Calculated properties

CCSD(T)//ωB97X-D3(BJ) gives the gas-phase ion-pair formation e⁻ + GaMe3(AsH3) → GaMe3⁻ + AsH3⁺ + e⁻ (remark: not checked against measurements) a 0 K thermochemical limit for the reaction of 10.03 eV.
PBE0-D3(BJ)//ωB97X-D3(BJ) gives the gas-phase dissociative electron attachment e⁻ + GaMe(PH3) → Ga(PH3) + CH3⁻ (remark: not checked against measurements) a 0 K thermochemical limit for the reaction of 2.50 eV.
ωB97M-V//ωB97X-D3(BJ) gives the gas-phase ion-pair formation e⁻ + GaMe2(OPh) → GaMe2⁺ + OPh⁻ + e⁻ (remark: not checked against measurements) a 0 K thermochemical limit for the reaction of 7.15 eV.
B2GP-PLYP-D3(BJ)//ωB97X-D3(BJ) gives the gas-phase dissociative electron attachment e⁻ + W(NtBu)2(NMe2) → W(NtBu)(NMe2) + NtBu⁻ (remark: not checked against measurements; a ground state's spin is unsure) a 0 K thermochemical limit for the reaction of 5.98 eV.